Simulation summary

1. GaAl3P3As (space group R3m), neutral missing P atom (next to 1 Al and 3 Ga), 32-atom cell, from the pure elements: LDA (remark: doubtful) formation energy 3.36 eV
2. ordered Ge0.2Si0.8 (space group R3m), neutral missing Si atom (site 7 of 8), 30-atom cell, Ge-rich: rev-vdW-DF2 (remark: doubtful: it includes the strain energy of another functional's geometry) formation energy 3.35 eV
3. YSi2 (space group P6/mmm), neutral Y vacancy, 24-atom cell, Y-rich: PBEsol formation energy 3.51 eV
4. TaSi2 (space group Fddd), neutral interstitial B, 36-atom cell, Ta-rich: PBE formation energy 2.52 eV
5. RuIr3O8 (space group Cmmm), neutral missing O atom (site 2 of 3), 24-atom cell, from the pure elements: PBEsol (remark: doubtful: it includes the strain energy of another functional's geometry) formation energy 3.82 eV
6. KBi2 (space group Fd-3m), neutral interstitial O, 24-atom cell, Bi-rich: r2SCAN (remark: doubtful: it includes the strain energy of another functional's geometry) formation energy -1.33 eV
7. ordered W0.25Mo0.75Se2 (space group Pmm2), neutral Se on the Mo site (site 1 of 3), 24-atom cell, from the pure elements: rev-vdW-DF2 (remark: doubtful) formation energy 5.11 eV
8. MgCNi3 (space group Pm-3m), neutral Mg vacancy, 35-atom cell, from the pure elements: PBE formation energy 2.31 eV
9. ordered Ge0.5Si0.5O2 (space group Cmmm), neutral missing Si atom, 48-atom cell, from the pure elements: PET-OMat-S (machine-learned potential) formation energy 13.92 eV
10. CuPt-ordered GaP0.5As0.5, neutral As on the P site, 28-atom cell, from the pure elements: r2SCAN (remark: doubtful: it includes the strain energy of another functional's geometry) formation energy 0.00 eV
11. ordered In0.5Ga0.5N (space group P3m1), neutral Ga on the In site (site 3 of 3), 36-atom cell, from the pure elements: PBEsol formation energy -1.42 eV
12. MgCd2Zn2Te5 (space group Cm), neutral missing Zn atom (site 1 of 2), 30-atom cell, from the pure elements: LDA (remark: doubtful: it includes the strain energy of another functional's geometry) formation energy 2.54 eV
13. InGa3Al2N6 (space group P3m1), neutral N self-interstitial, 36-atom cell, from the pure elements: MACE-MPA-0+D3(BJ) (machine-learned potential) (remark: doubtful) formation energy 3.02 eV
14. BiSbTe2 (space group P3m1), neutral missing Bi atom (site 2 of 3), 36-atom cell, from the pure elements: r2SCAN+D3(BJ) (remark: doubtful: it includes the strain energy of another functional's geometry) formation energy 1.59 eV
15. α-AlF3, neutral missing F atom, 32-atom cell, Al-rich: LDA (remark: doubtful: it includes the strain energy of another functional's geometry) formation energy 2.25 eV
16. TaW3Se8 (space group Pmm2), neutral Ta on the W site (site 1 of 3), 24-atom cell, from the pure elements: PBE+D3(BJ) formation energy -0.67 eV
17. Li2LaAl (space group Fm-3m), neutral La vacancy, 32-atom cell, from the pure elements: r2SCAN (remark: doubtful: it includes the strain energy of another functional's geometry) formation energy 1.33 eV
18. NbMoSSe3 (space group P3m1), neutral missing Se atom (site 1 of 3), 24-atom cell, from the pure elements: PBE+D3(BJ) formation energy 2.52 eV
19. Ge2Si5 (space group P1), neutral missing Si atom (site 4 of 10), 28-atom cell, Ge-rich: LDA (remark: doubtful: it includes the strain energy of another functional's geometry) formation energy 3.04 eV
20. ordered Ge0.25Si0.75O2 (space group Cmmm), neutral O self-interstitial, 24-atom cell, from the pure elements: MS2 (remark: doubtful: it includes the strain energy of another functional's geometry) formation energy 4.42 eV
21. ordered W0.25Mo0.75Te2 (space group Pmm2), neutral missing Mo atom (site 1 of 3), 24-atom cell, from the pure elements: LDA (remark: doubtful: it includes the strain energy of another functional's geometry) formation energy 3.29 eV
22. Zn4SeTe3 (space group Amm2), neutral Te-on-Se antisite, 32-atom cell, from the pure elements: r2SCAN formation energy 0.39 eV
23. CsGaTe2 (space group C2/c), neutral interstitial Li, 32-atom cell, from the pure elements: r2SCAN+rVV10 (remark: doubtful: it includes the strain energy of another functional's geometry) formation energy 0.32 eV
24. AgAuO (space group Cmme), neutral Au on the Ag site, 24-atom cell, from the pure elements: r2SCAN formation energy 0.43 eV